First-principles data

SnThK$_2$Se$_4$ in P2/m by rev-vdW-DF2 -> formation energy per atom -1.33 eV/atom
TaVGe$_4$ in C2/m by GGA-PBEsol -> formation energy per atom -0.24 eV/atom
Re$_4$S$_5$Se$_3$ in P3m1 by rVV10 -> formation energy per atom -0.23 eV/atom
Pt$_2$WSSe$_5$ in P3m1 by r²SCAN (remark: doubtful: it includes the strain energy of another functional's geometry) -> formation energy per atom -0.37 eV/atom
Ti$_3$N$_4$ in C2/m by LDA -> formation energy per atom -1.75 eV/atom
MgPt6Sn in P4/mmm by LDA -> formation energy per atom -0.52 eV/atom
MoWC$_2$ in Pmm2 by r2SCAN-L -> formation energy per atom -0.21 eV/atom
InAgMgTe$_3$ in Cm by r²SCAN -> formation energy per atom -0.59 eV/atom
SnHf$_2$STe$_4$Se in P1 by r2SCAN+D3(BJ) (remark: doubtful: it relaxed to a cell whose proportions differ from the given one's by over 8%) -> formation energy per atom -0.85 eV/atom
Ga$_3$MoSc$_2$ in R$\bar{3}$m by HSE06 -> formation energy per atom -0.53 eV/atom
InLu$_5$ in P4/mmm by SevenNet-0 (machine-learned potential) -> formation energy per atom -0.16 eV/atom
SnGe6Si in P3m1 by AM05 (remark: doubtful: it includes the strain energy of another functional's geometry) -> formation energy per atom 0.06 eV/atom
Cu2SnSeTe2 in Cmc21 by PET-OMat-S (machine-learned potential) -> formation energy per atom -0.18 eV/atom
Ru$_2$NbTi in P4/mmm by GGA-PBEsol -> formation energy per atom -0.46 eV/atom
T2-MgAl2C2 in P-3m1 by LAK -> formation energy per atom -0.18 eV/atom
BiHfTi$_2$ in P4/mmm by GGA-PBEsol -> formation energy per atom -0.16 eV/atom
ZrYPSe in R3m by GGA-PBEsol -> formation energy per atom -1.62 eV/atom
NaBO$_2$ in C2/c by LDA (remark: doubtful: it includes the strain energy of another functional's geometry) -> formation energy per atom -2.45 eV/atom; vs observed: NaBO2 (R-3c): formation enthalpy = -2.54 eV/atom (polycrystal, 298 K, solution calorimetry)
wurtzite BeO in P63mc by GGA-PBEsol -> formation energy per atom -2.83 eV/atom; vs observed: formation enthalpy = -145.4 kcal/mol (α, 298 K)
Cd$_2$K$_2$SSe$_2$ in C2/m by PET-OMAD-S (machine-learned potential) -> formation energy per atom -0.87 eV/atom
RuVNbC in P$\bar{6}$m2 by r²SCAN -> formation energy per atom -0.40 eV/atom
GaIrTiMg in F$\bar{4}$3m by SevenNet-l3i5 (machine-learned potential) -> formation energy per atom -0.48 eV/atom
Li$_5$NaO$_6$ in Cm by r2SCAN+D3(BJ) (remark: doubtful: it includes the strain energy of another functional's geometry) -> formation energy per atom -1.48 eV/atom
Mg$_6$S$_2$Te$_3$Se in P1 by SCAN (remark: doubtful: it includes the strain energy of another functional's geometry) -> formation energy per atom -1.26 eV/atom
PtSnO$_4$ in I4$_1$md by GGA-PBEsol -> formation energy per atom -1.13 eV/atom
BiBa$_2$SbO$_2$Te$_3$ in Cm by GGA-PBEsol -> formation energy per atom -1.41 eV/atom
LiRbS in P$\bar{6}$m2 by PET-OMat-S+D3(BJ) (machine-learned potential) -> formation energy per atom -1.26 eV/atom
PbNbP2O8 in C2/m by r²SCAN -> formation energy per atom -2.35 eV/atom
CuTaGe in P4/nmm by OFR2 (remark: doubtful: it includes the strain energy of another functional's geometry) -> formation energy per atom -0.20 eV/atom
AlIn$_3$Sb$_4$ in R3m by PET-OMAD-S (machine-learned potential) -> formation energy per atom -0.08 eV/atom
Zn$_2$MgPd$_9$ in P$\bar{3}$m1 by GGA-PBEsol -> formation energy per atom -0.35 eV/atom
AlAuSe$_2$ in I$\bar{4}$2d by r2SCAN+D3(BJ)-ATM -> formation energy per atom -0.55 eV/atom